Within DFT-HSE06, double perovskite La$_2$FeCoO$_6$ [No. 148] is found to have a highest spin moment of any atom of 4.095 μ_B.
The (11$\bar{2}$0) surface of O3-type sodium cobalt oxide (film thickness 4.3 Å) was studied in DFT-HSE06, where its highest spin moment of any atom equals 2.906 μ_B.
Within LDA+U, SrNi2F6 [P-31m] is found to have a highest spin moment of any atom of 1.763 μ_B.
Within DFT-r2SCAN, ZnCuMo$_2$O$_8$ [No. 2] is found to have a highest spin moment of any atom of 0.646 μ_B and a median of the optical transition energies of 5.443 eV.